crystal	symmetry	system	theory	mean nearest-neighbor separation [angstrom]	film thickness (nucleus to nucleus) [angstrom]	minimum distance between any two atoms [angstrom]
(001)-oriented TaSi surface	P213	7.5 Å thick layer	r2SCAN	2.597	5.747	2.574